[PBEsol on r²SCAN+rVV10 geometries] a shorted capacitor of polar (Pca21) Hf0.5Zr0.5O2 (111) between Ir(111) electrodes, 6 cation planes thick, ordered alloy, fcc Ir strained to fit the film, abrupt single-domain model, polarization counted from cubic fluorite, polarized from bottom to top, with one O vacancy just under cation plane 2 from the bottom (by its place in the cubic fluorite), on a site that is fourfold in the bulk, one per 45 Å², neutral cell (remark: not checked against measurements; includes a local reversal of the film's polarization): uncorrected vacancy formation energy referenced to O2 at 0 K = 4.04 eV
[PBEsol on r²SCAN+rVV10 geometries] polar o-phase (Pca21) Hf0.5Zr0.5O2 (111) layer between two grounded Pt (111) contacts, 6 cation planes thick, ordered alloy, fcc Pt strained to fit the film, abrupt single-domain model, polarization counted from cubic fluorite, polarized from bottom to top, with one O vacancy just under cation plane 3 from the bottom (by its place in the cubic fluorite), on a site that is fourfold in the bulk, one per 45 Å², neutral cell (remark: not checked against measurements; an electrode reconstructed; includes a local reversal of the film's polarization; includes a change in the film far from the defect; includes a slide or shear of the stack; includes the electrode's rearranging): uncorrected vacancy formation energy referenced to O2 at 0 K = 3.62 eV